HSE06 on r2SCAN+rVV10 geometries run on 5-layer-thick WSe₂ film stacked AbA-BcB-AbA-CaC-AbA, stacking sequence read from the bottom up, capital letters denote anions (remark: not checked against measurements) finished: valence band maximum relative to the vacuum above (at Γ) = -5.231 eV, share of the valence band maximum on layer 1 from the bottom = 9 %, share of the valence band maximum on layer 2 from the bottom = 39 %, share of the valence band maximum on layer 3 from the bottom = 36 %, share of the valence band maximum on layer 4 from the bottom = 14 %, share of the valence band maximum on layer 5 from the bottom = 2 %
rev-vdW-DF2 with spin-orbit coupling run on 4-layer stack of BN in Ab Ca Ab Ba stacking, stacking sequence read from the bottom up, capital letters denote anions (remark: not checked against measurements) finished: valence band maximum relative to the vacuum above (at 0.98 of the way from Γ to K) = -5.947 eV, share of the valence band maximum on layer 1 from the bottom = 5 %, share of the valence band maximum on layer 2 from the bottom = 93 %, share of the valence band maximum on layer 3 from the bottom = 2 %, share of the valence band maximum on layer 4 from the bottom = 0.00 %, conduction band minimum relative to the vacuum above (at M) = -1.722 eV
HSE06 on r2SCAN+rVV10 geometries run on a 5-layer stack of WS2 in AbA BcB CaC BcB CbC stacking, sites lettered from the bottom, anions in capitals (remark: not checked against measurements) finished: valence band maximum relative to the vacuum above (at Γ) = -5.505 eV, share of the valence band maximum on layer 1 from the bottom = 4 %, share of the valence band maximum on layer 2 from the bottom = 25 %, share of the valence band maximum on layer 3 from the bottom = 42 %, share of the valence band maximum on layer 4 from the bottom = 24 %, share of the valence band maximum on layer 5 from the bottom = 4 %
DFT (PBEsol) run on monolayer of SnTe isostructural with SnS, biaxial strain of -4%, optimized from a polar starting geometry (remark: not checked against measurements; it has no polar well) finished: valence band maximum relative to the vacuum above = -3.443 eV, conduction band minimum relative to the vacuum above = -3.143 eV
rev-vdW-DF2 run on 5-layer-thick MoS₂ film stacked AbA-BcB-AbA-BaB-AbA, stacking sequence read from the bottom up, capital letters denote anions (remark: not checked against measurements) finished: valence band maximum relative to the vacuum above = -5.512 eV, conduction band minimum relative to the vacuum above = -4.586 eV
optB86b-vdW run on 3L H-MoTe₂ (AbA BaB AbA), stacking sequence read from the bottom up, capital letters denote anions (remark: not checked against measurements) finished: valence band maximum relative to the vacuum above = -4.964 eV, conduction band minimum relative to the vacuum above = -4.097 eV
r2SCAN+rVV10 run on a 4-layer stack of MoSi2N4 in AbBcBbA BcCaCcB CaAbAaC AbBcBbA stacking, sites lettered from the bottom, anions in capitals (remark: not checked against measurements) finished: valence band maximum relative to the vacuum above (at Γ) = -5.061 eV, share of the valence band maximum on layer 1 from the bottom = 89 %, share of the valence band maximum on layer 2 from the bottom = 11 %, share of the valence band maximum on layer 3 from the bottom = 0.00 %, share of the valence band maximum on layer 4 from the bottom = 0.00 %, conduction band minimum relative to the vacuum above (at K) = -3.560 eV
r2SCAN+rVV10 run on anti-aligned SnSe₂ bilayer in the AbC AcB registry, under a normal load of 1 GPa, stacking sequence read from the bottom, uppercase = anion (remark: not checked against measurements) finished: valence band maximum relative to the vacuum above (at 0.29 of the way from Γ to M) = -6.279 eV, share of the valence band maximum on layer 1 from the bottom = 59 %, share of the valence band maximum on layer 2 from the bottom = 41 %, conduction band minimum relative to the vacuum above (at M) = -5.322 eV, share of the conduction band minimum on layer 1 from the bottom = 34 %, share of the conduction band minimum on layer 2 from the bottom = 66 %
r2SCAN meta-GGA run on monolayer of GeSe isostructural with SnS, biaxial strain of -4%, optimized from a polar starting geometry (remark: not checked against measurements) finished: valence band maximum relative to the vacuum above = -4.586 eV, conduction band minimum relative to the vacuum above = -3.482 eV
r2SCAN+rVV10 run on a bilayer of α-In2Se3 (fourfold side down) on α-In2Se3 (fourfold side up) in AcBbA BcCaB stacking, at -4% biaxial strain, sites lettered from the bottom, anions in capitals (remark: not checked against measurements; a layer's own planes slip at some shifts, so it may keep its form only by symmetry) finished: valence band maximum relative to the vacuum above (at 0.12 of the way from Γ to M) = -6.383 eV, share of the valence band maximum on layer 1 from the bottom = 0.00 %, share of the valence band maximum on layer 2 from the bottom = 100 %, conduction band minimum relative to the vacuum above (at Γ) = -5.472 eV, share of the conduction band minimum on layer 1 from the bottom = 50 %, share of the conduction band minimum on layer 2 from the bottom = 50 %
optB86b-vdW run on bilayer of WSSe (Se-W-S from the bottom) on MoSSe (Se-Mo-S from the bottom) in AbA BcB stacking, site order bottom to top, uppercase = anion, coherently strained layers (remark: not checked against measurements) finished: valence band maximum relative to the vacuum above = -5.935 eV, conduction band minimum relative to the vacuum above = -5.200 eV
DFT-LDA run on a parallel bilayer of MoSe2 in AbA BcB stacking, under a vertical pressure of 0.5 GPa, sites lettered from the bottom, anions in capitals (remark: not checked against measurements) finished: valence band maximum relative to the vacuum above = -5.290 eV, conduction band minimum relative to the vacuum above = -4.236 eV
r2SCAN+rVV10 run on a bilayer of WSSe (Se-W-S from the bottom) on WSe2 in AbA BaB stacking, sites lettered from the bottom, anions in capitals, strained to a common lattice (remark: not checked against measurements) finished: valence band maximum relative to the vacuum above (at Γ) = -5.829 eV, share of the valence band maximum on layer 1 from the bottom = 20 %, share of the valence band maximum on layer 2 from the bottom = 80 %, conduction band minimum relative to the vacuum above (at 0.55 of the way from Γ to K) = -4.356 eV, share of the conduction band minimum on layer 1 from the bottom = 65 %, share of the conduction band minimum on layer 2 from the bottom = 35 %
DFT-LDA run on a CuInP2S6-type monolayer of CuInP2Se6, relaxed from a polar start, dipole pointing up (remark: not checked against measurements) finished: valence band maximum relative to the vacuum above = -5.522 eV, conduction band minimum relative to the vacuum above = -4.549 eV
optB86b-vdW run on a parallel bilayer of CdI2-type ZnCl2 on H-MoTe2 in AbA CaB stacking, sites lettered from the bottom, anions in capitals, strained to a common lattice (remark: not checked against measurements) finished: valence band maximum relative to the vacuum above = -4.897 eV, conduction band minimum relative to the vacuum above = -3.764 eV
DFT (PBEsol) run on a CuInP2S6-type monolayer of CuInP2S6, at -2% biaxial strain, relaxed from a polar start, dipole pointing up (remark: not checked against measurements) finished: valence band maximum relative to the vacuum above = -5.661 eV, conduction band minimum relative to the vacuum above = -3.851 eV